DFT results

Q: What does GGA-PBEsol give for the (10-10) UCoSn surface (P-62m) (12.0 Å film) (remark: doubtful: differences from other cells or methods may come from unequal k-meshes, smearings or other settings)?
A: The maximum site-projected spin moment is 2.005 μB.

Task: estimate the GGA-PBEsol result for the (010) FeBi2SnO6 surface (P21/c) (9.0 Å film).
Answer: maximum site-projected spin moment 3.336 μB